crystal, symmetry, theory, E_form [eV atom⁻¹]
ZrRhGe, Pnma, r2SCAN+rVV10, -1.02
CaSc3Ge4, "Pmm2, No. 25", r2SCAN meta-GGA, -0.80
MgPd2Ga2Sn, "R3m, No. 160", DFT-LDA, -0.47
CdSnF6, "R-3, No. 148", r2SCAN meta-GGA, -2.65